Simulation summary

Formula  Space group  Case  Theory  Remark  Result
rhombohedral ZnInGaO4  R3m, #160  B incorporated on the In sublattice (B(In)), ordered supercell, q = +3, 1 unpaired electron, off-site B, no phonon–carrier scattering, 1×10²⁰ cm⁻³, direction-averaged  PBEsol (partly with r²SCAN force constants) + T-matrix and Boltzmann transport  the same calculation in r2SCAN missed its lab check on dopants that give free carriers; leaves out scattering by the defect's spin or reorientation; the real, disordered material conducts heat much less well  lattice thermal conductivity κL at 300 K in the mass-only approximation for defect scattering 21.1 W/(m K)
Hg-doped InAs (F-43m, 5.6×10²⁰ cm⁻³, 3.12% of In sites substituted)  -  neutral dopants in a periodic supercell, lattice constants fixed at the undoped r2SCAN+rVV10 values, without SOC  TASK on r²SCAN geometries  the same calculation in HSE06 missed its lab check  calculated band gap change of the undoped host at the same hole concentration in a jellium background 0.012 eV; shift of the absorption edge to higher energy in the dopant-free host with the same number of holes in jellium 0.376 eV; m*h,opt of the undoped host at matched carrier density with jellium compensation 0.462 m_0; unscreened plasma energy Ep of the host crystal with the same hole density compensated by jellium instead of dopant ions 1.29 eV